First-principles data

Crystal; Symmetry; Case; Theory; Remark; E_f [eV/atom]
Hf2TiN2; C2/m, No. 12; -; DFT-PBEsol; -; -1.61
K2Li4SbAs; Pmm2, No. 25; -; MACE-MPA-0 (machine-learned potential); -; -0.57
ScAgSn; P6_3mc, No. 186; -; PET-MAD-S 1.6 (machine-learned potential); -; -0.51
AlSiTe; R-3m, No. 166; -; hybrid DFT (HSE06); doubtful: it includes the strain energy of another functional's geometry; -0.33
Sc2Rh4Ag2B; I4/mmm, No. 139; -; DFT-PBEsol; -; -0.59
WCr3Al2C2; P3m1, No. 156; -; hybrid DFT (HSE06); doubtful: it includes the strain energy of another functional's geometry; 0.25
BaLuCuS3; Cmcm, No. 63; -; MS0; doubtful: it includes the strain energy of another functional's geometry; -1.82
Li2H6PtO6; P-3, No. 147; two-dimensional crystal, 1-layer; DFT (r2SCAN); doubtful: it includes the strain energy of another functional's geometry; -1.20
CsZnI3; C2/m; -; DFT-PBEsol; -; -1.17
ScGe3; P6_3/mmc, No. 194; -; DFT (r2SCAN); -; -0.20
BaSrCa6Se8; Imm2; -; PBEsol+D3(BJ); doubtful: it includes the strain energy of another functional's geometry; -2.03
Ag2GeTe3; Imm2, No. 44; -; r2SCAN+SOC; doubtful: it includes the strain energy of another functional's geometry; -0.08
Zn2Cd3HgS4Se2; P1; -; PBEsol+D3(BJ); doubtful: it includes the strain energy of another functional's geometry; -0.55
CaRhP; I4_1md, No. 109; -; r2SCAN+SOC; doubtful: it includes the strain energy of another functional's geometry; -1.12
Zr3MoZn2; Cmmm, No. 65; -; AM05; -; -0.19
MgCd4Te5; R3m, No. 160; -; hybrid DFT (HSE06); -; -0.69
RuGeSi; P4/nmm, No. 129; -; r2SCAN-L; -; -0.20
NbIr8; I4/mmm, No. 139; -; r2SCAN+SOC; doubtful: it includes the strain energy of another functional's geometry; -0.25
Ba2SnTeS6; Pmn2_1, No. 31; -; DFT (r2SCAN); doubtful: it includes the strain energy of another functional's geometry; -1.12
Hf3GaN2; P6_3/mmc, No. 194; -; optB88-vdW; -; -1.52
ScZr4Cu; P4/mmm; -; vdW-DF3-opt1; doubtful: it includes the strain energy of another functional's geometry; -0.05
Cs3RbBr4F4; Amm2; -; PET-MAD-S 1.6 (machine-learned potential); -; -2.05
Al4Ga4SeSTe10; P1; -; DFT-PBEsol; -; -0.38
Ti2ZnAl; P4/mmm; -; hybrid DFT (HSE06); doubtful: it includes the strain energy of another functional's geometry; -0.30